Simulation summary

Calculations on orthorhombic PbGe7 in Pmm2 with PET-MAD-S 1.6 (machine-learned potential) yield a cell volume per atom of 25.2 A^3/atom.

With MACE-MPA-0 (machine-learned potential), we obtain for tetragonal BiScAl2O6 in I-42m (at 4 gigapascals) a cell volume per atom of 10.2 A^3/atom.

With r²SCAN, we obtain for trigonal CdZn2Te3 in P3m1 a cell volume per atom of 30.5 A^3/atom.

With PBEsol, we obtain for cubic Li2CuBi in Fm-3m a cell volume per atom of 16.4 A^3/atom.

With r²SCAN, we obtain for monoclinic Ga6AlN7 in C2/m (+0.5% biaxial strain parallel to (100)) a cell volume per atom of 9.3 A^3/atom.

With r²SCAN, we obtain for cubic Li3La in Fm-3m a cell volume per atom of 26.5 A^3/atom.

Calculations on In6P5As in C222 with PET-MAD-S 1.6 (machine-learned potential) yield a cell volume per atom of 26.2 A^3/atom.

Calculations on monoclinic ZrSi2O6 in C2 with PBE yield a cell volume per atom of 16.4 A^3/atom.